Computed values

| compound | space group | theory | formation energy per atom [eV atom⁻¹] |
|---|---|---|---|
| Al9 Fe2 Sr1 | P6/mmm | r2SCAN meta-GGA | -0.25 |